DFT results

An F atom (bonded to Si of the surface; F-surface Si 1.60 Å) of reacted NF3 (split into N (on Si) and 3 × F (on Si)) on clean Si(100)-p(2×2) with buckled dimers (θ = 0.85 nm⁻²) was studied in r²SCAN on r²SCAN+rVV10 geometries (remark: other products may be lower), where its F Bader charge (ground state) equals -0.85 e, its F Bader charge (core-hole state, incl. hole charge) equals -0.04 e and its Bader electron gain ΔN of the adsorbate in response to core ionization (overestimates the transferred charge) equals 0.20.
O-site F adjacent to a vacant O site (FO–VO) in monoclinic hafnium(IV) oxide (charge +1, on the O site with 4 Hf at 2.14 to 2.25 Å and the O site with 3 Hf at 2.04 to 2.14 Å, atom: F with 3 Hf at 2.15 to 2.28 Å and 6 O at 2.48 to 2.77 Å, part of the defect) was studied in r2SCAN, where its net Bader charge on F in the ground state equals -0.80 e.